{"formula": "ZrHfO4", "sg": "No. 7", "case": "hydrogen-aluminum pair (H(i)–Al(Hf)), polar orthorhombic phase, Hf and Zr in alternate (001) planes, charge -1, spin 1/2, about C1 symmetry, nucleus: Al with 6 O at 1.88 to 2.04 Å, part of the defect, 3.96 Å from the atom with the most spin", "xc": "r2SCAN on HSE06 geometries", "remark": "this charge is never the stable one", "aluminum-27 nuclear quadrupole coupling eQV_zz/h [MHz]": 3.07, "∫(ρ↑ − ρ↓) dV over the atom's Voronoi cell [electrons]": 0.000}